First-principles data

Task: estimate the GGA-PBEsol result for La5BaSb6 [C2/m].
Answer: density of states within about 0.4 eV of the Fermi level 0.509 states/eV per atom